r²SCAN run on ScAg8In2 (C2/m) finished: number of 3d electrons per scandium atom in filled states = 1.8, barycentre of the filled part of the Sc 3d band referenced to the Fermi energy = -2.30 eV, number of 4d electrons per silver atom in filled states = 9.8, barycentre of the filled part of the Ag 4d band referenced to the Fermi energy = -5.23 eV, number of 5s electrons per indium atom in filled states = 1.3, barycentre of the filled part of the In 5s band referenced to the Fermi energy = -5.94 eV
r²SCAN run on Al2Ru3Pr5 (I213) finished: number of 5d electrons per praseodymium atom in filled states = 2.2, barycentre of the filled part of the Pr 5d band referenced to the Fermi energy = -1.92 eV, number of 4d electrons per ruthenium atom in filled states = 7.5, barycentre of the filled part of the Ru 4d band referenced to the Fermi energy = -1.91 eV, number of 3p electrons per aluminum atom in filled states = 2.0, barycentre of the filled part of the Al 3p band referenced to the Fermi energy = -2.25 eV
r²SCAN run on BiNa2AtO6 (P21/c) finished: number of 2p electrons per oxygen atom in filled states = 5.0, VBM-referenced center of mass of the occupied O 2p partial DOS = -2.45 eV
r²SCAN run on Cr3V4 (Cm) finished: number of 3d electrons per vanadium atom in filled states = 3.9, barycentre of the filled part of the V 3d band referenced to the Fermi energy = -1.50 eV, number of 3d electrons per chromium atom in filled states = 5.2, barycentre of the filled part of the Cr 3d band referenced to the Fermi energy = -1.74 eV